First-principles data

DFT (r2SCAN) gives CaFe3Mn4O12 [R-3] a net magnetic moment μ of 0.00 Bohr magnetons per atom. rSCAN gives H3Cu2O3I [R-3m] a net magnetic moment μ of 0.22 Bohr magnetons per atom. DFT (PBEsol) gives Fe2Ga [Cmmm] (in the unit cell of Fe2Sn) a net magnetic moment μ of 0.00 Bohr magnetons per atom. DFT (r2SCAN) predicts that Heusler MnCo2Si [Fm-3m] has a net magnetic moment μ of 1.25 Bohr magnetons per atom. When MnCo2Si (Fm-3m) is measured, the saturation moment per atom is 1.27 μB. DFT (r2SCAN) predicts that FeCo4Ni [P3m1] (+0.5% biaxial strain parallel to (0001)) has a net magnetic moment μ of 1.70 Bohr magnetons per atom. r2SCAN+rVV10 predicts that Mg2CeLa [Fm-3m] (-1% biaxial strain parallel to (001)) has a net magnetic moment μ of 0.28 Bohr magnetons per atom. TPSS gives VW2MoS8 [P3m1] (in the unit cell of TaW2MoS8) a net magnetic moment μ of 0.07 Bohr magnetons per atom. PBE+U gives K5Mn3O6 [I-42d] a net magnetic moment μ of 1.00 Bohr magnetons per atom. DFT (PBE) predicts that Mn5FeSn2 [Amm2] has a net magnetic moment μ of 1.23 Bohr magnetons per atom. DFT (PBE) predicts that YFe9Sn4 [I4/mcm] has a net magnetic moment μ of 1.40 Bohr magnetons per atom. rev-vdW-DF2 gives PdRuCo8 [P2/m] (-3% biaxial strain in the (010) plane, other dimensions held) a net magnetic moment μ of 1.13 Bohr magnetons per atom. vdW-DF2 predicts that CrNbCSi [R3m] has a net magnetic moment μ of 0.33 Bohr magnetons per atom.